4H-silicon carbide, tellurium substitutional on carbon (Te_{C}), 4H, C(k) site, q = +2, free-carrier scattering neglected, directionally averaged by HSE06 (partly with r²SCAN force constants) + T-matrix and Boltzmann transport (remark: the same calculation in r2SCAN missed its lab check on dopants that give free carriers; the defect's scattering is probably a little low; rough, as it's largely extrapolated to long waves; from a small supercell, whose images affect the defect strongly) => lattice thermal conductivity (LTC) with 1 × 10^21 defects/cm^3 at room temperature 45.3 W m⁻¹ K⁻¹